Computed values

rev-vdW-DF2 gives an ordered monolayer of the carboxylic acid C12H22O2 (R-COOH → RCOO* + ½ H2, R = undec-10-enyl) on bare Ir(111) (3.93 molecules per nm², 1 per cell) (remark: this kind of calculation missed its lab check; such changes were mostly too negative) a work function difference (coated minus uncoated) of -1.79 eV.
rev-vdW-DF2 gives an ordered monolayer of the thiol C11H25NS (R-SH → RS* + H*, R = 11-aminoundecyl, H* on a surface anion) on clean rutile TiO₂(110) (molecular coverage 3.49 nm⁻², 2 per periodic cell) (remark: this kind of calculation missed its lab check; sensitive to the slab's thickness; such changes were mostly too negative; protons moved, so the layer isn't quite the equation's product) a work function change upon coating (vacuum level shift, no band bending) of -1.33 eV.